| compound | case | theory | remark | result |
|---|---|---|---|---|
| α-cristobalite SiO2(101) with a single-silanol surface concentration of 4.9 × 10¹⁴ cm⁻² | reaction O-Si(SiCl3)Cl2* + NH3 → O-SiCl2(NH2)* + SiHCl3 (co-reactant's ligand exchange; following O-H* + Si2Cl6 → O-Si(SiCl3)Cl2* + HCl; the grafted Si is bonded to one O of the surface; SiCl3 = trichlorosilyl), slab area 1.63 nm² per cell | RPBE//r2SCAN+rVV10 | not checked against measurements | E_ads before reaction (negative = bound) -0.12 eV; reaction energy after byproduct desorption, relative to the separated reactants -0.85 eV; energy of reaction ΔEr at the most favourable site studied (reactants and products both separated) -1.05 eV; energy change on going from infinitely separated reactants to surface-bound products, before any desorb -0.47 eV; desorption energy of the gaseous byproduct -0.38 eV |
| Si(111) covered by 1 ML H (one per top Si atom) | etch step Cl2(g) → Cl (on a further Si) + Cl (on a further Si), with the surface's Si-Si and Si-Si parted, and Si-H formed (the first reaction of Cl2 near the Si-Si back bond of (*Si)2SiCl2; once the site has reacted with 1 HCl), 1.15 nm^2 surface supercell | rev-vdW-DF2//r2SCAN+rVV10 | not checked against measurements | reactant adsorption energy before reaction (negative means binding) -0.26 eV; E(product) − E(separated reactants) -0.96 eV |
| H/Ge(111) | reaction Si2Cl6(g) + H* → SiCl3* + SiHCl3(g) (exchange with a surface group; the two bonds swap partners) at a surface Ge atom, periodic surface cell, 1.25 nm² | r2SCAN+rVV10 | not checked against measurements | reactant adsorption energy (negative if bound) -0.32 eV; net reaction energy including product desorption, from separated reactants to separated products -0.60 eV; reaction energy excluding product desorption (separated reactants to adsorbed products) -0.91 eV; desorption energy E_des (gaseous product) 0.30 eV |
| hydroxylated (0001) surface of α-Al2O3 with a bridging OH density of 15.3 nm⁻² | reaction (O)2Al(OiPr)* + H2O → (O)2Al(OH)* + iPrOH (co-reactant's ligand exchange; following O-H* + AlMe2(OiPr) → O-AlMe(OiPr)* + CH4 and then O-H* + O-AlMe(OiPr)* → (O)2Al(OiPr)* + CH4; the grafted Al is bonded to two O and one OH of the surface), periodic surface cell, 1.37 nm² | r2SCAN+rVV10 | not checked against measurements | reactant adsorption energy (negative if bound) -0.79 eV; net reaction energy including product desorption, from separated reactants to separated products 0.13 eV; reaction energy excluding product desorption (separated reactants to adsorbed products) -0.06 eV; desorption energy E_des (gaseous product) 0.20 eV |